{"compound": "Cu-Al compound CuAl2", "space_group": "I4/mcm", "system": "diffusion of interstitial Br", "method": "PBEsol on rescaled r2SCAN geometries", "remark": "not checked against measurements; the small cell strains the interstitial, raising its energy; the small cell strains the saddle, raising its energy; the whole cell distorts at a saddle, so it may depend much on the cell's size; one hop wasn't confirmed by a DFT saddle, so a barrier may be higher", "migration energy for three-dimensional diffusion excluding zero-point energy [eV]": 1.71, "ZPE-corrected 3D migration barrier (ZPE from r2SCAN) [eV]": 1.70}
{"compound": "dissociation of an isolated IrBr3 molecule into IrBr2 and Br⁻ upon capture of a free electron", "method": "B2GP-PLYP-D3(BJ)//ωB97X-D3(BJ)", "remark": "not checked against measurements", "thermochemical reaction threshold ΔE(0 K) [eV]": -1.06}
{"compound": "Ru(10-15): cyclo[CH2CH2CH2CH2CHCH]* → cyclo[CH2CH2CH2CHCHCH]* + H*", "method": "RPBE//rev-vdW-DF2", "reaction barrier measured from the adsorbed reactant [eV]": 0.09, "transition-state energy referenced to the vapour-phase reactant [eV]": -0.52}
{"compound": "rhombohedral BaTiO3", "system": "B atom occupying a Ti lattice site (BTi), optimal growth conditions for doping, B at -5.17 eV and Ti at -8.25 eV on a chemical-potential scale where the pure elements are 0", "method": "r2SCAN with HSE06 band edges", "remark": "not checked against measurements", "ΔEf(q = +3) with the Fermi energy at the VBM [eV]": -0.12, "ΔEf(q = +2) with the Fermi energy at the VBM [eV]": 0.71, "ΔEf(q = -1) with the Fermi energy at the VBM [eV]": 3.53, "formation energy with the Fermi level at midgap [eV]": 1.55}
{"compound": "Gd-substituted wurtzite AlN (16.7% cation-site substitution)", "system": "(0001) thin film, in-plane biaxial strain +1%, one Al40Gd8N48 quasirandom supercell, homogeneous ferroelectric switching along the path through the planar h-BN-like configuration", "method": "HSE06 on r2SCAN+rVV10 geometries", "remark": "not checked against measurements", "ferroelectric switching barrier [meV per formula unit]": 365.3}
{"compound": "amorphous SiO2 after drying, with exposed, strained Si and a free OH coverage of 1.4 per nm²", "system": "MoCl5 adsorbed on a full inhibitor layer of (dimethylamino)trimethylsilane (bound by SiMe3(NMe2) → SiC3H9* + C2H6N*; 0.7 per nm²), A = 1.45 nm² per cell", "method": "transition-state theory on optB88-vdW//r2SCAN+rVV10", "remark": "not checked against measurements; one patch of a glass that a learned potential made; the slab has a lower form; with estimated vibrations", "Arrhenius activation energy of molecular desorption at 400 °C [eV]": 0.98, "log10[k_des,mol (s⁻¹)] at 250 °C": 7.0, "log10[k_des,mol (s⁻¹)] at 400 °C": 9.2, "log10[k_des,mol (s⁻¹)] at 550 °C": 10.5}
{"compound": "InGaZnO4 in the amorphous state", "system": "Ga atom (bonded to 6 O; 2.54 Å from the defect) at interstitial H (charge -1; as a hydroxyl; nearest metals Ga at 2.4 Å, Ga at 2.5 Å, Ga at 2.7 Å, In at 2.8 Å and Ga at 2.9 Å)", "method": "r2SCAN", "remark": "such values missed their lab check; a learned potential made the glass; it may ionize in a larger cell; metals trap two of the electrons, and in HSE06 such forms are almost never as stable as charge +1", "NQCC C_Q for Ga-71 [MHz]": -17.8, "asymmetry ηQ of the quadrupole coupling tensor": 0.77}
{"compound": "Os", "space_group": "P63/mmc", "method": "PBEsol", "remark": "not checked against measurements", "Sharvin conductance per unit area through the (0001) plane [×10¹⁵ S/m²]": 1.44, "Sharvin conductance per unit area through the (10-10) plane [×10¹⁵ S/m²]": 1.14, "Sharvin conductance per unit area through the (11-20) plane [×10¹⁵ S/m²]": 1.19, "Sharvin conductance per unit area through the (10-11) plane [×10¹⁵ S/m²]": 1.35, "mean ballistic G/A, averaged over all planes [×10¹⁵ S/m²]": 1.36}